Simulation summary

Within r2SCAN on HSE06 geometries, scandium replacing hafnium neighboring the oxygen vacancy in monoclinic HfO2 (space group P2_1/c) (charge 0, spin 1/2, on the O site with 3 Hf at a mean 2.08 Å, about C1 symmetry, nucleus: O with 3 Hf at 2.05 to 2.11 Å, 2.11 Å from the atom with the most spin) is found to have a net spin on the atom (in its Voronoi cell) of 0.048 electrons.

an O vacancy with added N near the interface of amorphous HfO2 on amorphous InGa3Zn2O8 (0.7 Å into the amorphous InGa3Zn2O8 from interface 1) was studied in r2SCAN (remark: one site in one model; a metastable level in HSE06; the glass itself may hold the carrier; includes a wider rearrangement of the stack; an unsure charge correction; the same calculation in HSE06 missed its lab check), where its transition level above valence band of amorphous InGa3Zn2O8 (+5/+4) equals 0.87 eV.

RhCl3 adsorbed on Si-terminated MnP-type RhSi(011) (axes b < a < c) precovered with 7.6 Cl per nm² (1.58 nm² cell) was studied in optB88-vdW//rev-vdW-DF2 (remark: the same calculation in rev-vdW-DF2 missed its lab check on clean surfaces; the layer rearranges into a higher form than its reference, and a lower one may exist; an adsorbed state may be short-lived; it may split as it lands), where its change in adsorption energy from the clean surface (positive if weaker) equals 2.28 eV.

Within DD-PBE0 on HSE06 geometries, germanium replacing silicon neighboring sulfur replacing oxygen in alpha-quartz SiO2 (charge -1, spin 1/2, about C1 symmetry, nucleus: Si with 4 O at 1.58 to 1.63 Å, 3.22 Å from the atom with the most spin) (remark: a lower, rearranged state exists) is found to have a net spin on the atom (in its Voronoi cell) of 0.003 electrons.

a P vacancy near the interface of HfO2 on In-terminated InP(001) (2.0 Å into the InP from interface 2, the lower cation-terminated (001) face of InP against HfO2, at a site bonded to 4 In, Fermi level at the VBM of InP, against black P) was studied in r2SCAN (remark: one site in one model; includes a wider rearrangement of the stack; not checked against measurements), where its formation energy (charge 0) equals 2.70 eV and its formation energy (charge -1) equals 3.63 eV.

Within PBEsol, Ti-substituted Hf0.25Zr0.75O2 (monoclinic, P21/c) with a Ti cation fraction of 3.12% (fully relaxed Zr24Hf7TiO64 supercell, one special quasi-random structure) (remark: not checked against measurements) is found to have an energy relative to the polar Pca21 phase of -55.6 meV per formula unit.

Chlorine replacing phosphorus in zinc-blende InP (space group F-43m) (neutral, Cl relaxed off-center, resembling a vacancy-interstitial pair) was studied in PBEsol, where its distance from Cl to In (the 2 nearest In among the neighbors of Cl and of its starting site) equals 2.60 Å and its distance from Cl to In (the 3rd to 4th nearest In among the neighbors of Cl and of its starting site) equals 3.09 Å.

Mg_Al substitutional defect at a 30° Shockley partial with P core in AlP (space group F-43m) (Burgers vector 1/6⟨112⟩, line along ⟨110⟩, glide plane (111), core structure: glide set, with its core atoms paired along the line, one defect per 15.5 Å of line) was studied in r2SCAN, where its distance from Mg to its nearest atom (at the core, charge -1) equals 2.49 Å, its Löwdin charge of Mg (at the core, charge -1) equals 1.45 e, its distance of its best site from the core's centre (charge -1) equals 1.8 Å and its excess Voronoi volume of its best site in the clean core (charge -1) equals 8.7 %.

Within r2SCAN+rVV10//rev-vdW-DF2, the bond scission of adsorbed Mo(C6H6)2 that gives Mo(C6H6)* and C6H6* on the Si-terminated (110) surface of Mo5Si3 (remark: this method puts whole depositions too far uphill) is found to have a reaction energy (each species adsorbed separately) of -2.44 eV.

Gallium on a lattice site neighboring the nickel interstitial in c-Si (charge 0, spin 1/2, about Cs symmetry, nucleus: Si with 1 Ni at 2.33 Å, 3 Si at 2.34 to 2.37 Å and 1 Ga at 2.55 Å, 2.33 Å from the atom with the most spin, mean of 2 alike) was studied in DD-PBE0 on HSE06 geometries (remark: the isotropic part lacks core polarization), where its isotropic ²⁹Si hyperfine coupling a equals -5.22 MHz and its axial ²⁹Si hyperfine coupling b (A∥ = a + 2b) equals -10.6 MHz.

Within r2SCAN+rVV10, a short-circuited W(110)/Hf0.5Zr0.5O2(001)/W(110) capacitor with a polar Pca2_1 film (8-cation-plane ordered-alloy film, bcc W electrodes strained to the film's in-plane lattice, abrupt monodomain model, P referenced to cubic fluorite, top electrode's interfacial plane replaced by Nb, polarization directed toward the top interface) (remark: not checked against measurements) is found to have an out-of-plane zero-field polarization of the structure in the film's middle (counted from cubic fluorite) of 51.5 μC/cm², an electric displacement field in the film's middle of 50.8 μC/cm², an out-of-plane strain in the film's middle (relative to the bulk at the same in-plane lattice) of -0.1 % and a mean out-of-plane polar cation-anion offset in the bulk of 0.29 Å.

Within PBEsol, substitutional Y_Hf in the TiN(001)-electrode/a-HfO2/TiN(001)-electrode stack (distance to the outermost electrode plane 2.4 Å, interface 1, neighbours: 1 N, 5 O, sheet density 8.6×10¹³ cm⁻²) (remark: one site in one model) is found to have a number of Bader electrons that the electrode gains from the defect of -0.29 and a Bader charge of the Y atom of 2.11 e.